Calculated properties

LaN2 (C2/c) | r2SCAN | mean atomic volume 14.6 Å³/atom
Al4CuTi (I4/mmm) | PBEsol | mean atomic volume 14.6 Å³/atom
BiYO3 (R-3) | HSE06 | mean atomic volume 18.9 Å³/atom
Pd5MgTe2 (I4/mmm) | PBEsol | mean atomic volume 19.1 Å³/atom